Calculated properties

ZrSSe [P3m1]
functional: HSE06@PBE
calculated smallest direct gap: 2.278 eV

Janus SnSSe [P3m1], sheet, 1 layer
functional: PBE0@PBE
calculated smallest direct gap: 2.833 eV

diamond-cubic germanium
functional: MS2
calculated smallest direct gap: 0.419 eV

thortveitite-type In2Ge2O7 [C2/m], (110) surface, 15.9 Å film
functional: HSE06@PBE
calculated smallest direct gap: 3.347 eV
measured: bulk In2Ge2O7 (C2/m): band gap 4.43 eV

(11-20) SnGe<sub>2</sub>SeTe<sub>2</sub> surface [P3m1], 4.2 Å slab
functional: DFT-PBE
calculated smallest direct gap: 0.966 eV

Sn<sub>2</sub>S<sub>3</sub>Se [Pmc2<sub>1</sub>]
functional: HSE03
calculated smallest direct gap: 1.388 eV

ScVAs<sub>2</sub>Cl<sub>2</sub> [Pm]
functional: DFT (LDA)
calculated smallest direct gap: 0.401 eV

CsICl2 [R-3m], (11-20) surface, 9.0 Å film
functional: HSE06@PBE
calculated smallest direct gap: 3.358 eV

GeSiO<sub>4</sub> [P2<sub>1</sub>/c]
functional: DFT-PBE
calculated smallest direct gap: 3.062 eV

3R-tungsten disulphide, 2D sheet, 2-layer
functional: HSE06@PBE
calculated smallest direct gap: 2.317 eV
measured: bulk WS2 (3R, R3m): smallest direct gap 2.06 eV (77 K, A exciton transition energy, exciton binding not added)

InCu3O2 [R-3m], (0001) surface, 9.7 Å film
functional: DFT-r2SCAN
remark: doubtful: the gap is so narrow that the bands may be crossed or inverted
calculated smallest direct gap: 0.083 eV

SnPbSi4Ge6 [Cm]
functional: DFT-r2SCAN
calculated smallest direct gap: 0.324 eV

wurtzite SiGe
functional: HSE06@PBE
calculated smallest direct gap: 0.935 eV

BSbO4 [I-4], (100) surface, 7.2 Å film
functional: DFT-r2SCAN
calculated smallest direct gap: 3.498 eV

(110) chalcopyrite copper gallium selenide surface, 7.8 Å slab
functional: DFT (LDA)
calculated smallest direct gap: 1.103 eV
measured: bulk CuGaSe2 (chalcopyrite, I-42d): band gap 1.68 eV

wurtzite MgTe [P63mc], (10-10) surface, 15.8 Å film
functional: HSE06@PBE
calculated smallest direct gap: 3.271 eV
measured: bulk MgTe (β, wurtzite, P63mc): band gap 3.49 eV (direct)